At the rev-vdW-DF2 level, solid Ti(C13H19)2 (C13H19 has SMILES C=C(C)[CH-]C1=CCC2CC1C2(C)C) (molecular crystal, space group P212121, 8 formula units per primitive cell) shows a mean Ti-C bond length of 2.261 Å, a shortest intermolecular d(H···H) of 2.00 Å, an intermolecular d<sub>min</sub>(C···H) of 2.63 Å and a shortest intermolecular d(C···C) of 3.42 Å.